Simulation summary

| compound | space group | system | functional | remark | result |
|---|---|---|---|---|---|
| AgLi2IrH6 | P-3m1 | +0.5% biaxial strain in the (0001) plane | HSE06 | doubtful: the cell may not be fully relaxed | shortest center-to-vertex distance in the Li coordination polyhedron 2.027 Å; first-shell Li bond distance (max.) 2.027 Å |
| LiCrS2 | C2/m | - | PBEsol | - | shortest center-to-vertex distance in the Li coordination polyhedron 2.550 Å; first-shell Li bond distance (max.) 2.577 Å |
| LiSc2OsO6 | P2_1/c | - | r2SCAN | - | shortest center-to-vertex distance in the Li coordination polyhedron 1.959 Å; first-shell Li bond distance (max.) 2.048 Å |
| Li2CrBr4 | C2/m | - | HSE06 | - | shortest center-to-vertex distance in the Li coordination polyhedron 2.686 Å; first-shell Li bond distance (max.) 2.900 Å |
| Li3In2 | R-3m | +1% biaxial strain in the (0001) plane | r2SCAN | doubtful: the differences between the cells may be largely numerical noise or rounding | shortest center-to-vertex distance in the Li coordination polyhedron 2.777 Å; perpendicular strain ε_⊥ along the (0001) normal -0.012 % |